Calculated properties

formula  space group  case  method  result
MoCuAl  No. 69  -  BLYP  density of electronic states g(E) within roughly 0.2 eV on either side of the Fermi level 0.583 states/eV per atom
Cu3Au-type Mg3In  -  -  HISS  density of electronic states g(E) within roughly 0.2 eV on either side of the Fermi level 0.330 states/eV per atom; mean Fermi velocity ⟨vF⟩ 12.02 10⁵ m/s
Hf2RhZn  No. 225  -  optPBE-vdW  density of electronic states g(E) within roughly 0.2 eV on either side of the Fermi level 0.886 states/eV per atom; mean Fermi velocity ⟨vF⟩ 3.759 10⁵ m/s
V3B4  No. 71  on the lattice of Mo3B4  LDA  density of electronic states g(E) within roughly 0.2 eV on either side of the Fermi level 0.505 states/eV per atom
Sc2ZnIn  P4/mmm  +2.25% shear strain between [100] and [001]  WC  density of electronic states g(E) within roughly 0.2 eV on either side of the Fermi level 0.772 states/eV per atom; mean Fermi velocity ⟨vF⟩ 2.782 10⁵ m/s
L12 PtPd3  Pm-3m  -3% biaxial strain in the (001) plane  MS-B86bl  density of electronic states g(E) within roughly 0.2 eV on either side of the Fermi level 1.683 states/eV per atom; strain energy 17.49 meV per atom; average in-plane stress (σxx + σyy)/2 (tensile > 0) -6.883 GPa
Rh3NiGa2  P-3m1  -  r2SCAN  density of electronic states g(E) within roughly 0.2 eV on either side of the Fermi level 0.491 states/eV per atom; highest spin magnetic moment among all atomic sites 1.043 Bohr magnetons
Hf3ZrN4  No. 25  -  PBEsol  density of electronic states g(E) within roughly 0.2 eV on either side of the Fermi level 0.263 states/eV per atom; VRH shear modulus G 167.6 GPa; VRH Young's modulus 417.9 GPa; polycrystalline Poisson's ratio ν (Hill average) 0.247; longitudinal wave velocity of the polycrystalline aggregate 6.363 km/s; polycrystalline shear wave velocity 3.689 km/s